First-principles data

chalcopyrite MgSiAs2 (I-42d), (110) surface, 6.3 Å film by DFT-PBEsol => electron affinity 4.72 eV
aluminum antimonide (AlSb) (F$\bar{4}$3m), (110) slab, 11.0 Å thick layer by hybrid DFT (HSE06) => electron affinity 4.09 eV; vs observed: electron affinity = 3.65 eV (single crystal, (110) face, photoelectric threshold minus gap)